DFT results

In2SSn in I-42d, (001) in-plane biaxial strain of +1.5%; DFT-r2SCAN; energy relative to the unstrained cell: 2.135 meV/atom; mean in-plane stress, positive in tension: 0.756 GPa